Simulation summary

revPBE run on YCo4Ni (space group Cmmm, orthorhombic) finished: density of states within about 0.4 eV of the Fermi level = 1.278 states/eV per atom, spin polarisation near the Fermi level = -64.20 %, largest spin moment on one atom = 1.564 μB
vdW-DF2 run on WZrSb2Cl2 (space group P-6m2, hexagonal), neutral F_i, 24-atom host supercell finished: density of states within about 0.4 eV of the Fermi level = 0.461 states/eV per atom
MS2 run on TiTaCo6 (space group P4/mmm, tetragonal), neutral H_i, 32-atom host supercell finished: density of states within about 0.4 eV of the Fermi level = 0.568 states/eV per atom
DFT-LDA run on Mn2PtNi9 (space group Cmmm, orthorhombic) finished: density of states within about 0.4 eV of the Fermi level = 1.357 states/eV per atom, spin polarisation near the Fermi level = -7.34 %, largest spin moment on one atom = 2.874 μB
RPBE run on WMo3N4 (space group P-6m2, hexagonal) finished: density of states within about 0.4 eV of the Fermi level = 0.425 states/eV per atom
DFT (PBE) run on TaMoN (space group P4/nmm, tetragonal) finished: density of states within about 0.4 eV of the Fermi level = 0.286 states/eV per atom
DFT (PBEsol) run on ZrTa3C4 (space group Pm-3m), neutral Ta vacancy, 32-atom cell finished: density of states within about 0.4 eV of the Fermi level = 0.260 states/eV per atom
SCAN run on RuNiAl2 (space group P4/mmm, tetragonal), Ir_Ru, 1 out of 8 finished: density of states within about 0.4 eV of the Fermi level = 0.308 states/eV per atom
DFT (PBE) run on TaNbN2 (space group Imm2, orthorhombic) finished: density of states within about 0.4 eV of the Fermi level = 0.087 states/eV per atom
DFT (PBE) run on GaAl3As4 (space group P2/m, monoclinic), neutral Al_Ga, 32-atom host supercell finished: density of states within about 0.4 eV of the Fermi level = 0.311 states/eV per atom
DFT (PBEsol) run on CoAuSi2 (space group Pmn21, orthorhombic), Cu_Au, 12.5% Cu doping finished: density of states within about 0.4 eV of the Fermi level = 0.364 states/eV per atom
DFT (PBEsol) run on hP12-WB2, Ta_W, 25% Ta doping (remark: doubtful: the average over energy may be far from the value at the Fermi level itself, and can even change the other way) finished: density of states within about 0.4 eV of the Fermi level = 0.265 states/eV per atom
DFT-LDA run on Si3C (space group P-4m2, tetragonal), at a (001) biaxial strain of +1.2% finished: density of states within about 0.4 eV of the Fermi level = 0.125 states/eV per atom
DFT (PBE) run on SrCaCu2O4 (space group I4/mmm), neutral Sr vacancy, 32-atom cell finished: density of states within about 0.4 eV of the Fermi level = 0.370 states/eV per atom
DFT (PBEsol) run on V2CoNiSi2 (space group R3m), neutral Ni vacancy, 24-atom cell (remark: doubtful) finished: density of states within about 0.4 eV of the Fermi level = 0.576 states/eV per atom
DFT (PBEsol) run on Cd3SSe2 (space group P-3m1, trigonal), P_S, 1 out of 4 (remark: doubtful: the average over energy may be far from the value at the Fermi level itself, and can even change the other way) finished: density of states within about 0.4 eV of the Fermi level = 0.320 states/eV per atom
DFT (PBE) run on MoGeSi (space group I4mm, tetragonal), Nb_Mo, 1 out of 9 finished: density of states within about 0.4 eV of the Fermi level = 0.233 states/eV per atom
SCAN run on Ge3C2 (space group Cm, monoclinic), B_C (site 3 of 4), 25% B doping finished: density of states within about 0.4 eV of the Fermi level = 0.113 states/eV per atom
DFT-LDA run on RhCo2Ni2 (space group Immm) finished: density of states within about 0.4 eV of the Fermi level = 1.395 states/eV per atom, spin polarisation near the Fermi level = -32.84 %, largest spin moment on one atom = 1.666 μB
PBE+D3(BJ) run on TaW2MoS8 (space group Pmm2, orthorhombic), As_S (next to 2 Ta and 1 W), 1 out of 16 finished: density of states within about 0.4 eV of the Fermi level = 0.286 states/eV per atom
DFT (r2SCAN) run on Ta2W2Mo (space group I4mm, tetragonal), Nb_Ta (next to 4 Mo, 5 Ta and 5 W), 10% Nb-doped, under +3% (001) epitaxial strain finished: density of states within about 0.4 eV of the Fermi level = 0.568 states/eV per atom
DFT (r2SCAN) run on Ba2Ca2TiRuO8 (space group Amm2, orthorhombic) finished: density of states within about 0.4 eV of the Fermi level = 0.148 states/eV per atom, spin polarisation near the Fermi level = -95.42 %, largest spin moment on one atom = 1.081 μB
r2SCAN+D3(BJ) run on GeSi2C2Sn (space group P3m1), N substituting for C (next to 3 Si and 1 Sn), 1 in 8 finished: density of states within about 0.4 eV of the Fermi level = 0.090 states/eV per atom
DFT (r2SCAN) run on NaBa3N (space group P63/mmc) finished: density of states within about 0.4 eV of the Fermi level = 0.708 states/eV per atom
DFT-LDA run on C54 TiSi2 (space group Fddd), neutral Ti vacancy, 36-atom cell finished: density of states within about 0.4 eV of the Fermi level = 0.419 states/eV per atom
DFT (PBE) run on Ti3W3Al2C4 (space group P-3m1, trigonal), Zr_Ti (6-fold site), 16.7% Zr doping finished: density of states within about 0.4 eV of the Fermi level = 0.410 states/eV per atom
DFT (PBEsol) run on AgRh (space group P4/mmm, tetragonal) finished: density of states within about 0.4 eV of the Fermi level = 1.290 states/eV per atom, spin polarisation near the Fermi level = -21.68 %, largest spin moment on one atom = 0.572 μB, Drude plasma energy (mean over directions) = 6.476 eV, Drude plasma energy (in the basal plane) = 6.970 eV, Drude plasma energy (along c) = 5.356 eV
optB88-vdW run on Nb2VN3 (space group P-6m2, hexagonal) finished: density of states within about 0.4 eV of the Fermi level = 0.207 states/eV per atom
DFT (r2SCAN) run on PtNiSi2 (space group Pmn21, orthorhombic) finished: density of states within about 0.4 eV of the Fermi level = 0.265 states/eV per atom
DFT (PBEsol) run on NbWS2Se2 (space group P-6m2, hexagonal), Br_Se, 25% Br doping finished: density of states within about 0.4 eV of the Fermi level = 0.232 states/eV per atom
DFT (PBE) run on TiTaNbAl9 (space group Fmm2, orthorhombic), In_Al (next to 8 Al, 2 Ta and 2 Ti), 3.7% In doping finished: density of states within about 0.4 eV of the Fermi level = 0.280 states/eV per atom
DFT (PBEsol) run on Hf5ZrN6 (space group P-6m2, hexagonal), B_N (site 1 of 3), 5.56% B doping finished: density of states within about 0.4 eV of the Fermi level = 0.248 states/eV per atom